Calculated properties

We ran harmonic transition-state theory on RPBE//rev-vdW-DF2 on the conversion of one adsorbed N2H4 to 2 adsorbed NH2 species on the ruthenium (0001) surface precovered by NH at an areal density of 5.9 per nm² (supercell area of 1.02 nm²) and found that its 200 °C forward rate constant, log10(k/s⁻¹) is 10.3, its 300 °C forward rate constant, log10(k/s⁻¹) is 10.8 and its 400 °C forward rate constant, log10(k/s⁻¹) is 11.2.